First-principles data

CsK2VF6 in P21/c by HSE06 -> sizes of the largest moments within atomic spheres (V) 1.55 μB
CuK<sub>4</sub>Ge<sub>2</sub>O<sub>7</sub> in P-1, triclinic by HSE06 -> sizes of the largest moments within atomic spheres (Cu) 0.70 μB
Ir<sub>2</sub>PdO<sub>6</sub> in P321, trigonal by HSE06 -> sizes of the largest moments within atomic spheres (Ir) 0.46 μB, sizes of the largest moments within atomic spheres (O) 0.15 μB
KCe(CO3)2 in C2/c by HSE06 -> sizes of the largest moments within atomic spheres (Ce) 0.95 μB
Ca2NiNb2O8 in C2/c by HSE06 -> sizes of the largest moments within atomic spheres (Ni) 1.74 μB
PbV2Cl6 in P-31m by HSE06 -> sizes of the largest moments within atomic spheres (V) 2.49 μB
Re<sub>2</sub>La<sub>5</sub>O<sub>12</sub> in C2/m, monoclinic by HSE06 -> sizes of the largest moments within atomic spheres (Re) 0.82 μB, sizes of the largest moments within atomic spheres (O) 0.11 μB
Ti<sub>6</sub>Mn<sub>2</sub>Sr<sub>7</sub>BaO<sub>24</sub> in Amm2, orthorhombic by HSE06 -> sizes of the largest moments within atomic spheres (Mn) 2.60 μB